DFT results

| crystal | space group | system | functional | result |
|---|---|---|---|---|
| Ra2CdO3 | Cmc21 | gap: HSE06 | the Bethe-Salpeter equation (on r²SCAN's bands) | lowest singlet exciton binding energy from the Bethe–Salpeter equation 0.264 eV; splitting between the lowest singlet and the lowest bright exciton 259 meV; E(first non-dark singlet) − E(S1) 0.000 meV; E(S1) − E(T1) 78.8 meV |
| Zn2GaVN4 | Pbca | gap: HSE06 | the Bethe-Salpeter equation (on r²SCAN's bands) | lowest singlet exciton binding energy from the Bethe–Salpeter equation 0.402 eV; splitting between the lowest singlet and the lowest bright exciton 199 meV; E(first non-dark singlet) − E(S1) 129 meV; total oscillator strength of the first bright excitonic transition 0.16 per nm³; f_osc (first bright exciton, optimal polarization) 0.5 per nm³; E(S1) − E(T1) 77.7 meV |